Calculated properties

[DFT-HSE06] CaSi4O9 (C2, no. 5): calculated band-gap energy = 6.80 eV
[DFT-r2SCAN] Na3PtAg2Sn3 (10-11) surface (P-62m, no. 189): E_surf = 0.62 J m⁻²
[DFT-HSE06] CsSeH (P21/m): E_form = -0.80 eV atom⁻¹; vs observed: CsSeH (Pm-3m): formation enthalpy = -36.7 kcal/mol (298 K)
[DFT-r2SCAN] Fe2Ag3B (P21/m): bulk modulus K = 130 GPa
[DFT-r2SCAN] Ag2Ga2AlO5(OH) (P21/m, no. 11): G = 54 GPa, Young's modulus = 143 GPa
[DFT-r2SCAN] Ti2Os (P-3m1, no. 164): G = 97 GPa, Young's modulus = 250 GPa
[DFT-r2SCAN] YTaC2 (102) surface (Pnma, no. 62): work function = 3.37 eV
[DFT-r2SCAN] Dy4HgS2 (Cmcm, no. 63) (remark: 4f moments left out): net magnetic moment μ = 0.00 μ_B/atom
[DFT-r2SCAN] Li5RhPd4In6 (F-43m), (111) surface: r²SCAN adsorption energy E_ads of molecularly adsorbed CH4 = -0.11 eV
[r2SCAN, against HSE06's band edges] ordered Mg0.75Zn0.25O (I-43m, no. 217), point defect Li(Mg): dopant acceptor ionization energy EA − EV = 1.06 eV, distance of the deepest charge transition level from the closer band edge = 1.06 eV
[DFT-r2SCAN] Ag5Pb3Zn8In(AsO4)12 (100) surface (C2, no. 5): work function = 7.40 eV
[DD-RSH-CAM with spin-orbit coupling] rhombohedral BiAlO3 (R3c, no. 161): calculated band-gap energy = 4.32 eV
[DFT-r2SCAN] La3Bi2Ga3O12 (I41/acd, no. 142): net magnetic moment μ = 0.00 μ_B/atom
[DFT-r2SCAN] Sc2ZrMoN4 (P-1, no. 2): net magnetic moment μ = 0.00 μ_B/atom
[r2SCAN+rVV10] BaHgSe2 (Pnma, no. 62): E_form = -1.35 eV atom⁻¹
[DFT-r2SCAN] CuCd2GaS4 (P2, no. 3): net magnetic moment μ = 0.00 μ_B/atom